{"formula": "a-In-Ga-O (cation ratio In:Ga = 1:5)", "case": "Ga atom (with a share of the trapped electrons; neighbours O at 1.94, 1.98, 2.04 and 2.10 Å; nearest metal Ga at 2.55 Å; 1.72 Å from the defect) at an O vacancy (charge 0; the missing O was bonded to 3 Ga; nearest metals Ga at 1.4 Å, Ga at 1.7 Å, Ga at 2.8 Å, Ga at 3.1 Å and Ga at 3.3 Å)", "xc": "r2SCAN", "remark": "such values missed their lab check; a learned potential made the glass; includes a lasting rearrangement of the glass", "⁷¹Ga quadrupolar coupling constant C_Q [MHz]": 32.7, "EFG asymmetry parameter η": 0.03}
{"formula": "amorphous indium gallium zinc oxide with an atomic ratio of In:Ga:Zn = 1:4:1", "case": "Ga atom (bonded to 4 O; 3.90 Å from the defect) at interstitial H (charge +1; as a hydroxyl; nearest metals Ga at 2.5 Å, Ga at 2.6 Å, Ga at 2.6 Å, Ga at 3.1 Å and Ga at 3.2 Å)", "xc": "LAK on r2SCAN geometries", "remark": "such values missed their lab check; a learned potential made the glass", "⁷¹Ga quadrupolar coupling constant C_Q [MHz]": 16.5}
{"formula": "amorphous Ga-Zn oxide (Ga:Zn = 5:1)", "case": "Ga atom (bonded to 4 O; 2.46 Å from the defect) at interstitial H (charge +1; as a hydroxyl; nearest metals Ga at 2.5 Å, Ga at 2.5 Å, Ga at 2.8 Å, Zn at 3.1 Å and Zn at 3.3 Å)", "xc": "HSE06 on r2SCAN geometries", "remark": "such values missed their lab check; a learned potential made the glass", "⁷¹Ga quadrupolar coupling constant C_Q [MHz]": 20.3}
{"formula": "a-In-Ga-O (cation ratio In:Ga = 1:2)", "case": "Ga atom (neighbours O at 1.81, 1.95 and 1.96 Å; H at 1.51 Å; nearest metal Ga at 2.79 Å; 1.51 Å from the defect) at an O vacancy with one H 3.4 Å away (charge +1; as H on metal; the missing O was bonded to 1 In and 3 Ga; the metals nearest to the vacant site are Ga at 1.8 Å, Ga at 2.0 Å, Ga at 2.2 Å, In at 2.7 Å and Ga at 3.3 Å)", "xc": "HSE06 on r2SCAN geometries", "remark": "such values missed their lab check; a learned potential made the glass", "⁷¹Ga quadrupolar coupling constant C_Q [MHz]": -47.0, "EFG asymmetry parameter η": 0.50}
{"formula": "a-Ga-Zn-O (cation ratio Ga:Zn = 2:1)", "case": "Ga atom (bonded to 5 O at 1.86 to 2.15 Å), quenched structure 5, no defects", "xc": "r2SCAN", "remark": "such values missed their lab check; a learned potential made the glass", "⁷¹Ga quadrupolar coupling constant C_Q [MHz]": -8.1, "EFG asymmetry parameter η": 0.68}
{"formula": "amorphous-phase Ga2O3", "case": "Ga atom (bonded to 4 O; 2.07 Å from the defect) at an O vacancy (charge +2; the missing O was bonded to 3 Ga; nearest metals Ga at 1.9 Å, Ga at 2.1 Å, Ga at 2.4 Å, Ga at 3.5 Å and Ga at 3.5 Å)", "xc": "r2SCAN", "remark": "such values missed their lab check; a learned potential made the glass; the sign means little, as η is near 1", "⁷¹Ga quadrupolar coupling constant C_Q [MHz]": -13.6, "EFG asymmetry parameter η": 0.97}
{"formula": "amorphous indium gallium zinc oxide with an atomic ratio of In:Ga:Zn = 2:3:1", "case": "Ga atom (bonded to 5 O; 3.69 Å from the defect) at interstitial H (charge +1; as a hydroxyl; nearest metals Zn at 2.5 Å, Ga at 2.6 Å, In at 2.6 Å, In at 2.7 Å and In at 2.7 Å)", "xc": "LAK on r2SCAN geometries", "remark": "such values missed their lab check; a learned potential made the glass", "⁷¹Ga quadrupolar coupling constant C_Q [MHz]": -14.1}
{"formula": "a-Ga-Zn-O (cation ratio Ga:Zn = 1:1)", "case": "Ga atom (bonded to 4 O at 1.82 to 1.90 Å) (the lower in coupling of 2 such), quenched structure 6, no defects", "xc": "r2SCAN", "remark": "such values missed their lab check; a learned potential made the glass", "⁷¹Ga quadrupolar coupling constant C_Q [MHz]": -13.6, "EFG asymmetry parameter η": 0.59}
{"formula": "a-In-Ga-O (cation ratio In:Ga = 1:1)", "case": "Ga atom (bonded to 4 O; 3.25 Å from the defect) at interstitial H (charge -1; as H on metal; nearest metals Ga at 1.6 Å, In at 2.0 Å, Ga at 2.7 Å, In at 2.7 Å and Ga at 3.3 Å)", "xc": "HSE06 on r2SCAN geometries", "remark": "such values missed their lab check; a learned potential made the glass; usually not the lowest form at this charge", "⁷¹Ga quadrupolar coupling constant C_Q [MHz]": 19.6}
{"formula": "amorphous In-Ga-Zn oxide (In:Ga:Zn = 1:3:6)", "case": "Ga atom (bonded to 4 O at 1.82 to 1.86 Å), defect-free, quenched sample 6", "xc": "HSE06 on r2SCAN geometries", "remark": "such values missed their lab check; a learned potential made the glass", "⁷¹Ga quadrupolar coupling constant C_Q [MHz]": 14.9}
{"formula": "amorphous In-Ga-Zn oxide (In:Ga:Zn = 3:1:1)", "case": "Ga atom (bonded to 4 O; 3.12 Å from the defect) at interstitial H (charge +1; as a hydroxyl; nearest metals Zn at 2.3 Å, In at 2.6 Å, In at 2.6 Å, In at 2.6 Å and In at 3.0 Å)", "xc": "r2SCAN", "remark": "such values missed their lab check; a learned potential made the glass; the structure isn't a minimum in HSE06; includes a lasting rearrangement of the glass", "⁷¹Ga quadrupolar coupling constant C_Q [MHz]": -13.9, "EFG asymmetry parameter η": 0.81}